Computed values

When an O atom (neighbours Ga at 1.83 Å (which has 4 O), Ga at 1.99 Å (5 O), Zn at 2.09 Å (4 O); 3.23 Å from the defect) at an O vacancy (charge 0; the missing O was bonded to 2 Ga and 1 Zn; nearest metals Zn at 1.3 Å, Ga at 1.5 Å, Ga at 2.9 Å, Ga at 3.2 Å and Ga at 3.3 Å) in amorphous 1:4:1 indium-gallium-zinc oxide is calculated with r2SCAN with a full core hole (remark: such values missed their lab check; a learned potential made the glass), the O K-edge onset energy relative to that of the same atom in the defect-free cell is -0.42 eV and the ΔE_centroid (O K-edge XAS, relative to the same atom without the defect) is 0.03 eV.
When the recoil ejection of HfF5 from the surface of initially bare amorphous HfO₂, with O replaced by 2 F at 5.0 per nm² (kick along the outward normal to the group HfF5 as a whole with ligands that it shared with its neighbours, which has 1 Hf-F and 4 F-Hf bonds to the surface and whose Hf lies 1.87 Å below the highest atom, 1.19 nm² cell at 0 K) is calculated with DFT (r2SCAN) (remark: not checked against measurements; a learned potential made the glass), the E_removal (neutral HfF₅ to infinite separation, unrelaxed) is 13.01 eV.
When the SnSSe/SnS₂ heterobilayer (SnSSe on top, Se-Sn-S from the bottom) with the top layer slid 7/12 of the long cell diagonal from AbC CbA stacking (sites lettered from the bottom, anions in capitals, strained to a common lattice, AbC AcB is at 1/3) is calculated with r2SCAN+rVV10 (remark: not checked against measurements), the stacking energy ΔE_stack relative to the AbC AcB registry is 9.68 meV per unit cell, the vdW gap d_vdW (atomic plane to atomic plane) is 3.206 Å and the Δφ (electrostatic potential in vacuum, above minus below) is -264.8 mV.
When a complex of a missing N atom and a Ga-on-Al substitution in 2H-AlN (charge +2, spin 1/2, about Cs symmetry, nucleus: Ga with 3 N at 1.89 to 1.90 Å, part of the defect and with the most spin) is calculated with PBEsol on HSE06 geometries (remark: the isotropic part lacks core polarization), the isotropic hf interaction constant a of ⁶⁹Ga is 192 MHz and the axial hyperfine coupling constant b of ⁶⁹Ga (with A∥ = a + 2b) is 39.8 MHz.
We ran r2SCAN on HSE06 geometries on a Se-on-O substitution in monoclinic ZrO₂ [P2₁/c] (charge +1, spin 1/2, on the O site with 3 Zr at a mean 2.09 Å, about C1 symmetry, nucleus: Zr with 6 O at 2.03 to 2.25 Å and 1 Se at 2.95 Å, 2.95 Å from the atom with the most spin) (remark: this charge is never the stable one; the isotropic part is numerically unsure by about 3 MHz; the isotropic part lacks core polarization; in a test radical the isotropic part was over 25% off the all-electron value) and found that its a_iso(⁹¹Zr) is -5.38 MHz.
We ran DFT (r2SCAN) on an O atom (bonded to 1 Ga and 3 Zn; to 1 Ga and 2 Zn without the defect; 2.49 Å from the defect) at interstitial H (charge -1; as H on metal; nearest metals Zn at 1.7 Å, Ga at 1.7 Å, Ga at 2.7 Å, Zn at 2.8 Å and Zn at 3.1 Å) in amorphous Ga-Zn oxide (Ga:Zn = 1:2) (remark: such values missed their lab check; a learned potential made the glass; usually not the lowest form at this charge) and found that its C_Q(¹⁷O) is 2.92 MHz and its EFG asymmetry parameter η is 0.46.
When HCN on Al/Cu-terminated θ-CuAl₂(101) is calculated with rev-vdW-DF2, the ΔE_ZPE upon adsorption is 0.05 eV, the adsorbate net charge from Bader charge analysis is -2.43 e, the work function change upon adsorption at one adsorbate per 1.41 nm² is -0.10 eV and the highest harmonic vibrational frequency of the adsorbate is 2960 cm^-1.
When an unsupported (100) film with a thickness of 1.32 nm, made of TaN [Fm3̄m] (6 atomic layers) is calculated with DFT (r2SCAN), the separation of atomic planes 1 and 2 from the top after relaxation is 2.244 Å, the separation of atomic planes 2 and 3 from the top after relaxation is 2.252 Å and the separation of atomic planes 3 and 4 from the top after relaxation is 2.249 Å.
We ran r2SCAN+rVV10 on a neutral In atom on Ge's site in clean Ge(001)-(2×1) surface, ε_xx = ε_yy = −3.0% (1.20 nm² cell) (remark: includes a rearrangement of the surface) and found that its ⟨d(In–host)⟩, layer 3, under a dimer row is 2.77 Å.
We ran rev-vdW-DF2//r2SCAN+rVV10 on the removal of one surface atom as SiF3(g) on initially bare 4H-SiC(112̄0) after adsorption of 14.9 HF per nm² (1.07 nm² cell) (remark: not checked against measurements; a rebuilt layer, which a real surface needn't reach; an upper bound) and found that its ΔE_rem (minimum over sites found, any ligands supplied by the surface) is 4.32 eV.
When interstitial Ar in Al7BN8 [Cm] (an ordered alloy, with the pure elements as reservoirs) is calculated with hybrid DFT (HSE06) (remark: a lower state may be missing; not checked against measurements), the formation energy with the Fermi level at midgap is 7.96 eV, the most stable charge state with the Fermi level at midgap is 0.00 e, the formation energy at the VBM for charge state +4 is 1.98 eV, the formation energy at the VBM for charge state 0 is 7.96 eV, the formation energy at the VBM for charge state -1 is 11.79 eV and the formation energy at the VBM for charge state -2 is 15.77 eV.
When S on Si's site next to interstitial Cl in diamond cubic Si [Fd-3m] (in its lowest form at each charge) is calculated with DD-r2SCAN, the charge-state +1 relaxation volume, Fermi level pinned to the valence band edge is 18.2 Å³, the defect relaxation volume in charge state +1 at E_F = E_CBM is 15.4 Å³, the lowest (most negative or least positive) strain derivative of the formation energy among defect orientations, (001) biaxial tension, charge state +1, Fermi level at the valence band maximum is -142 meV/%, the max. slope of formation energy vs. (001) biaxial tensile strain across orientational variants of the defect, q = +1, E_F = VBM is -142 meV/%, the dE_f/dε for uniaxial stress ∥ [110] (ε > 0 in tension, q = +1, E_F = E_VBM, min. over orientations) is -182 meV/% and the maximum strain derivative of the defect formation energy over orientations, uniaxial tension along [110], charge state +1, Fermi level at the VBM is 49 meV/%.
We ran r2SCAN+rVV10//rev-vdW-DF2 on SiH₃N(CH₃)₂_ad on the Si-terminated (112) facet of tetragonal WSi₂ in the presence of 14.5 preadsorbed silicon atoms per nm² (1.24 nm² cell) (remark: the same calculation in rev-vdW-DF2 missed its lab check on clean surfaces; the search may have missed a lower arrangement of the layer) and found that its adsorption energy E_ads (negative = bound) is -1.27 eV and its change in adsorption energy relative to the clean surface (positive = weaker binding) is 0.16 eV.
We ran RPBE//rev-vdW-DF2 on HCOOH adsorbed on Ru(10-15) precovered with 1.8 (Cp) per nm² (1.69 nm² cell) (remark: the same calculation in rev-vdW-DF2 missed its lab check on clean surfaces; an adsorbed state may be short-lived; the clean surface's cell may differ in width) and found that its change in adsorption energy relative to the clean surface (positive = weaker binding) is 0.07 eV.
When the reaction AlH(CH3)2* → Al(CH3)2* + H* on Al/Ni-terminated NiAl(110) precovered with 3.7 (Cp) per nm² (1.64 nm² cell) is calculated with optB88-vdW//rev-vdW-DF2 (remark: the same calculation in rev-vdW-DF2 missed its lab check on clean surfaces' barriers; an adsorbed state may be short-lived; the layer rearranges into a higher form than its reference, and a lower one may exist), the reverse barrier height, E_b,rev, from products at infinite separation on the surface is 0.17 eV.
We ran DFT (r2SCAN) on an O atom (bonded to 1 In, 1 Ga and 2 Zn at 1.93 to 2.25 Å) in amorphous 5:1:6 indium-gallium-zinc oxide (defect-free, quenched sample 6) (remark: such values missed their lab check; a learned potential made the glass) and found that its C_Q(¹⁷O) is -1.51 MHz and its EFG asymmetry parameter η is 0.27.
We ran optB88-vdW//rev-vdW-DF2 on AlHF* dissociation to AlH* + F* on the RuAl(110) surface exposing both Al and Ru (remark: this method puts whole depositions too far uphill) and found that its energy change of the surface reaction, each species adsorbed on its own is 1.34 eV.
We ran DFT (r2SCAN) on Sb at the Σ5 (001) twist grain boundary in bcc Mo (substituting on the most compressed Mo site, one solute atom per 0.99 nm²) (remark: this method missed its lab check) and found that its solute binding energy relative to a substitutional site in bulk Mo, negative if bound is -0.30 eV.
When one Mo atom adsorbed on the Au(111) slab with an applied equibiaxial tensile strain of 3% is calculated with transition-state theory on r2SCAN+rVV10 (remark: not checked against measurements; the adatom is metastable, as it's lower once it enters or rearranges the surface; functionals disagree on its spin; only a scale, as the barrier is under 3 kT), the rate constant k_hop(100 °C) per path, easiest direction is 1.9e+11 s⁻¹, the rate constant k_hop(250 °C) per path, easiest direction is 4e+11 s⁻¹ and the rate constant k_hop(400 °C) per path, easiest direction is 5.9e+11 s⁻¹.
We ran ωB97X-D3(BJ) on the homogeneous gas-phase silylation step Co(CH₂CHCH₂)(CO)₃ + SiHCl₃ → Co(SiCl₃)(CO)₃ + CH₃CHCH₂ and found that its Δ‡S at 298 K and 1 bar (singlet PES, referenced to separated reactants) is -172.8 J/(mol K) and its ZPVE term in the enthalpy barrier for the singlet channel with respect to infinitely separated reactants is -1.1 kJ mol⁻¹.
We ran hybrid DFT (HSE06) on the Mn interstitial in zinc-blende SiGe (an ordered alloy, charge +1, spin 2, about C3v symmetry, nucleus: Si with 1 Mn at 2.40 Å and 4 Ge at 2.40 to 2.47 Å, 2.4 Å from the atom with the most spin) and found that its N↑ − N↓ in the atom's Voronoi cell is 0.011 electrons, its site-projected net spin of s character (PAW sphere) is -0.008 electrons, its l = 1 component of the spin population in the atom's PAW sphere is 0.004 electrons and its d-projected spin magnetization within the atom's PAW sphere is -0.003 electrons.
When a vacancy of Al in theta-Al2O3 [C2/m] (on the Al site with 4 O neighbours at a mean 1.77 Å, net spin 3 μB at charge 0 and 2 μB at charge -1) is calculated with HISS (remark: the spin is unsure), the ΔQ (0/-1) is 1.79 amu^½ Å and the largest atomic displacement between the 0 and -1 charge states is 0.20 Å.
We ran harmonic transition-state theory on rev-vdW-DF2 on the reaction Co(tmeda)Cl2* + BH2* → Co(tmeda)Cl* + BH2Cl* on Co(0001) (tmeda: tetramethylethylenediamine) (remark: this method missed its lab check on barriers; a pose with a barely broken bond is lower; the barrier may be far too high, as the path may not begin at the reactant's lowest pose; the path's real top is probably higher; only an estimate, as no saddle converged; further bonds break past the saddle) and found that its lg(k_rev/s⁻¹) at 300 °C, site-normalised, unit coverages is 0.7.
We ran r2SCAN with half a core hole on an O atom (neighbours Zn at 1.99 Å (which has 4 O), In at 2.03 Å (4 O), In at 2.09 Å (6 O)) in a-InGaZnO₄ obtained at a quenching rate of 270 K ps⁻¹ (defect-free, quenched sample 7, 1 eV broadening, energy scale calibrated to ZnO's measured peak) (remark: not checked against measurements; a learned potential made the glass) and found that its O K-edge XAS peak cross-section (1st of 2 peaks) is 1.14 Mb and its cross section at the 2nd of 2 maxima in the O K-edge NEXAFS is 0.98 Mb.